crystal	case	functional	remark	adsorption energy for molecular (undissociated) adsorption, negative if favourable [eV]
bare (111) face of copper	HfI4 adsorbed on a full inhibitor layer of ethanol (bound by EtOH → C2H5O* + ½ H2; 4.7 per nm²), less one molecule per cell,, lateral cell area: 1.48 nm²	r²SCAN+rVV10	not checked against measurements; the inhibitors move aside, over an unknown barrier	-3.66